Task: estimate the r2SCAN+D3 result for HgIBr (space group Pmmn).
Answer: ΔE_f -0.42 eV atom⁻¹

Q: What does DFT-r2SCAN give for LiTi2Se3 (space group R-3m)?
A: The ΔE_f is -1.32 eV atom⁻¹.

Task: estimate the r2SCAN+rVV10 result for Ba2Bi (space group I4/mmm).
Answer: ΔE_f -1.01 eV atom⁻¹

Q: What does DFT-r2SCAN give for CaLu2S4 (space group Pnma)?
A: The ΔE_f is -2.38 eV atom⁻¹.

Q: What does DFT-PBE give for tetragonal cesium octafluororhenate(VII) (CsReF8) (space group P422)?
A: The ΔE_f is -2.29 eV atom⁻¹.

Experimentally, KBr (B1, Fm-3m) has a formation enthalpy of -393.8 kJ/mol (298.15 K).
Task: estimate the DFT-PBE result for hexagonal potassium bromide (KBr) (space group P6_3/mmc).
Answer: ΔE_f -1.74 eV atom⁻¹

Q: What does r2SCAN+rVV10 give for orthorhombic Cs2LiVS4 (space group Fddd)?
A: The ΔE_f is -1.42 eV atom⁻¹.

Task: estimate the DFT-PBE result for monoclinic Be2(H2PO2)3(OH) (space group C2).
Answer: ΔE_f -1.37 eV atom⁻¹

Task: estimate the DFT-r2SCAN result for cubic radium oxide (RaO) (space group Fm-3m).
Answer: ΔE_f -2.53 eV atom⁻¹

Task: estimate the r2SCAN+rVV10 result for hexagonal LiSiN (space group P6_3mc).
Answer: ΔE_f -0.70 eV atom⁻¹

Q: What does r2SCAN+D4 give for rhombohedral H2SiO (space group R-3)?
A: The ΔE_f is -1.06 eV atom⁻¹.

In experiments on Na2CO3 (C2/m), the formation enthalpy is -1.954 eV/atom (298 K).
Task: estimate the DFT-HSE06 result for monoclinic soda ash.
Answer: ΔE_f -1.79 eV atom⁻¹

Q: What does DFT-PBE give for monoclinic Ta6Cu4Al3 (space group C2/m)?
A: The ΔE_f is -0.22 eV atom⁻¹.

Q: What does r2SCAN+rVV10 give for RbNi4O8 (space group C2/m)?
A: The ΔE_f is -1.15 eV atom⁻¹.

Q: What does r2SCAN+rVV10 give for rhombohedral Yb2Mg(BO3)2 (space group R-3m)?
A: The ΔE_f is -2.99 eV atom⁻¹.

Task: estimate the DFT-r2SCAN result for AgCuSe (space group P4/nmm).
Answer: ΔE_f -0.10 eV atom⁻¹